DFT results

DFT (r2SCAN) gives Ir3RhFe6 in No. 11 an orbital-resolved DOS at EF for Fe 3d (eV⁻¹ per Fe atom) of 0.53, an orbital-resolved DOS at EF for Rh 4d (eV⁻¹ per Rh atom) of 0.20 and an orbital-resolved DOS at EF for Ir 5d (eV⁻¹ per Ir atom) of 0.17. r2SCAN+U+rVV10 predicts that FeCs2Cl4 in No. 139 has an electron mass m* in the basal (ab) plane of 1.9 m_e. r2SCAN+rVV10 predicts that Ac6MnSi2S14 in P3 has a μ_Mn of 4.38 μB. r2SCAN+rVV10 gives LaY5Te6 in C2/m a colour parameter L* of 58, an a* (CIELAB colour) of 16, a color parameter b* of 32 and a CIELAB chroma of 36. DFT (r2SCAN) predicts that AgCuCa in No. 14 has a plasma energy ħω_p of 4.38 eV, a vF,rms of 5.99 ×10⁵ m/s, a product of electrical resistivity ρ and carrier mean free path λ of 16.2 ×10⁻¹⁶ Ω m², a minimum plasma energy ħω_p of 3.93 eV, a largest principal value of ωp of 4.75 eV and a ρλ product along the best axis of 13.5 ×10⁻¹⁶ Ω m². DFT (r2SCAN) gives Ni4Sc3Ge4 in No. 71 a plasma energy ħω_p of 3.51 eV, a vF,rms of 3.94 ×10⁵ m/s, a product of electrical resistivity ρ and carrier mean free path λ of 16.6 ×10⁻¹⁶ Ω m², a minimum plasma energy ħω_p of 1.97 eV, a largest principal value of ωp of 4.87 eV and a ρλ product along the best axis of 8.93 ×10⁻¹⁶ Ω m². DFT (r2SCAN) gives SrS3 in P-421m a non-SOC r2SCAN band gap of 1.87 eV. DFT (r2SCAN) gives Hf9V4S in P63/mmc a total spin magnetic moment with spin-orbit coupling of 0.06 μB per formula unit.